{"formula": "CdS", "sg": "P63mc", "case": "wurtzite structure, in shear on (0001) along [2-1-10], other stresses relaxed", "xc": "DFT-r2SCAN", "shortest Cd–S bond length at peak stress among bonds present in the unstrained crystal [Å]": 2.53, "length of the longest original Cd–S bond at the stress maximum [Å]": 2.59}